[rev-vdW-DF2//r²SCAN+rVV10] β-Si3N4(0001) with 6.0 NH2 and 6.0 NH per nm², etch step (*N)ZrF3 + HF(g) → *NH + ZrF4(g) (HF breaking the last Zr-N back bond; once the site has reacted with 2 HF; Zr in place of the reacting Si atom; the site also has a dative bond to *NH2), 1.50 nm² cell (remark: not checked against measurements): binding energy of the reactant to the surface (negative if bound) = -0.85 eV
[ωB97M-V//r²SCAN+rVV10] α-cristobalite SiO2(101) with 4.9 single silanols per nm², reaction O-Co(C5H5)* + H2O2 → O-Co(OOH)* + CpH (co-reactant's ligand exchange; following O-H* + CoCp2 → O-Co(C5H5)* + CpH; the grafted Co is bonded to one O and one OH of the surface), 1.63 nm² cell (remark: not checked against measurements; the reference surface isn't in its lowest form; the reference surface relaxed to a lower form; the surface rearranged as it relaxed): binding energy before reaction (negative if bound) = -0.57 eV, reaction energy ΔE, separated reactants → separated products = 0.45 eV, ΔE_rxn from the separated reactants to the adsorbed products, prior to desorption = -0.33 eV, E_des (product) = 0.78 eV
[r²SCAN+rVV10] Cl-passivated Ge(001)-(2×1), reaction SiH2(g) + Cl* → SiH2Cl* (insertion in a surface bond) at a surface Ge atom, 2.56 nm² cell (remark: not checked against measurements; a structure isn't fully relaxed): binding energy before reaction (negative if bound) = -1.27 eV
[r²SCAN+rVV10] monoclinic ZrO₂(1̄11), hydroxylated with 2.3 nm⁻² terminal OH, 2.3 nm⁻² bridging OH and 2.3 nm⁻² H₂O, reaction O-H* + ZnEt2 → O-ZnEt* + C2H6 (first ligand exchange), 1.33 nm² cell (remark: not checked against measurements): binding energy before reaction (negative if bound) = -1.08 eV, reaction energy from separated reactants to separated products, best site found = -1.99 eV
[HSE06-D3(BJ)//r²SCAN+rVV10] H-Si(110) surface with each top Si atom singly terminated, etch step Br2(g) → Br (held as an anion, near the surface but with no covalent bond to it) + Br (on a further Si and its neighbour Si), with the surface's Si-Si parted (the first reaction of Br2 near the Si-Si chain bond of (*Si)(*SiH)2SiBr), 1.25 nm² cell (remark: not checked against measurements): binding energy of the reactant to the surface (negative if bound) = -0.36 eV, reaction energy ΔE_r (product relative to isolated reactants) = 0.17 eV
[RPBE//r²SCAN+rVV10] unpassivated Ru(0001) surface, reaction RuO4 → RuO3* + O* (dissociative adsorption), 1.01 nm² cell (remark: not checked against measurements): binding energy before reaction (negative if bound) = -2.42 eV
[rev-vdW-DF2//r²SCAN+rVV10] clean TiO₂(110) (rutile), etch step *TiF + HF(g) → *TiF-F + H (on 1 O) (HF splitting its H-F bond; once the site has reacted with 1 HF), 1.15 nm² cell (remark: not checked against measurements; sensitive to the slab's thickness): initial-state adsorption energy E_ads (negative values indicate binding) = -0.78 eV, ΔE from the separated reactants to the product = -0.33 eV
[ωB97M-V//r²SCAN+rVV10] fluorinated α-Al2O3(0001), with 10.2 F per nm², ligand transfer F* + NbCl5 → Cl* + NbFCl4, which hands Cl to a top Al atom (originally bonded to 2 O and 2 F), 1.37 nm² cell (remark: not checked against measurements; the starting site has a lower form): initial-state adsorption energy E_ads (negative values indicate binding) = -1.41 eV, overall reaction energy, separated reactants to separated products = -0.11 eV, ΔE_rxn (separated reactants → adsorbed products, before desorption) = -1.42 eV, reaction energy of the product desorption step = 1.31 eV
[rev-vdW-DF2//r²SCAN+rVV10] clean Ge(001)-(2×1), reaction H2O(g) → OH* + H* (dissociative adsorption; OH goes to the Sn atom and H to the Ge atom) at neighbouring atoms of two dimers in one row (bare Ge and bare Sn), 2.56 nm² cell (remark: not checked against measurements): binding energy before reaction (negative if bound) = -0.52 eV, ΔE_rxn from the separated reactants to the product = -0.41 eV
[rev-vdW-DF2//r²SCAN+rVV10] β-ZrF4(-111), ligand transfer F* + SnCl4 → Cl* + SnFCl3, which hands Cl to a top Zr atom (originally bonded to 6 F), 1.80 nm² cell (remark: not checked against measurements): initial-state adsorption energy E_ads (negative values indicate binding) = -0.42 eV, overall reaction energy, separated reactants to separated products = 0.62 eV, ΔE_rxn (separated reactants → adsorbed products, before desorption) = 0.13 eV, reaction energy of the product desorption step = 0.49 eV
[rev-vdW-DF2//r²SCAN+rVV10] otherwise H-covered 3C-SiC(001)-2×1, reaction N2(g) → N2* (addition to dangling bonds; one N atom bonds to each site) at the two atoms of one dimer (bare Si and bare Si), 1.52 nm² cell (remark: not checked against measurements; one of the step's bonds has already formed): binding energy before reaction (negative if bound) = -0.22 eV